Calculated properties

[r²SCAN on r²SCAN+rVV10 geometries] unsupported (001) nanosheet comprising 6 cationic layers of orthorhombic Pca21-Hf0.5Zr0.5O2, P ∥ c, alternating Hf/Zr planes, 1 H2O(ads) per face and 1 H⁺ moved (P+ face → P− face) per 26 Å² (remark: not checked against measurements; rough, as the bare film leaves this phase): reaction energy per cell of the bare film taking up H2O (negative when exothermic) = -2.495 eV
[one-shot HSE06 on r²SCAN+rVV10 orbitals and geometries] a free-standing (011) film of 8 cation layers cut from polar orthorhombic (Pca21) HfO2, polar axis c, with 1 × (O²⁻ added on the positive face and O²⁻ taken off on the negative face) per 37 Å² cell (remark: not checked against measurements; includes the effect of the field from its faces' net charge; the bare film is only metastable; it may have no barrier to the lower form; only metastable): (E − E_bare)/N for N charge pairs placed on the film's surfaces = 0.174 eV
[LDA on r²SCAN+rVV10 geometries] unsupported (101) nanosheet comprising 12 cationic layers of orthorhombic Pca21-ZrO2, polarization along the c axis, (1×2) surface cell, 1 O²⁻ added to the positive side and 1 removed from the negative side per 74 Å² (remark: not checked against measurements; rough, as the bare film leaves this phase): (E − E_bare)/N for N charge pairs placed on the film's surfaces = 1.224 eV